According to DFT (r2SCAN), a Zn atom (with a share of the trapped electrons; neighbours O at 1.98, 2.04 and 2.06 Å; nearest metal In at 2.61 Å; 3.67 Å from the defect) at an O vacancy holding one H (charge -1; as H on metal; the missing O was bonded to 3 In and 1 Zn; nearest metals In at 2.2 Å, In at 2.2 Å, Zn at 2.3 Å, In at 2.3 Å and Ga at 3.2 Å) in amorphous In-Ga-Zn-O (In:Ga:Zn = 4:2:3) (remark: such values missed their lab check; a learned potential made the glass; it may ionize in a larger cell; metals trap two of the electrons, and in HSE06 such forms are almost never as stable as charge +1) has a C_Q(⁶⁷Zn) of 13.8 MHz and a quadrupole asymmetry parameter η of 0.46.